DFT results

## ScInNb2S4Se4 (Cm), sheet, 1 layer
r²SCAN+rVV10 results
density of states within about 0.2 eV of the Fermi level: 0.133 states/eV per atom

## tetragonal LaCu<sub>2</sub>Si<sub>2</sub>(1 0 0) slab (I4/mmm), 4.1 Å slab
PBEsol results
density of states within about 0.2 eV of the Fermi level: 0.428 states/eV per atom